First-principles data

intermetallic CeY₂In₃ in P4/mmm, no. 123 by PBEsol+U -> calculated band gap 0.0 eV
CoAg3Au2Sn8 in Pm by r2SCAN -> D_calc 8.970 g/cc, avg. NN distance r_NN 2.732 Å, lattice parameter a 7.717 Å, unit-cell edge length b 4.388 Å, unit-cell edge length c 9.734 Å, conventional unit cell angle β 104.2 deg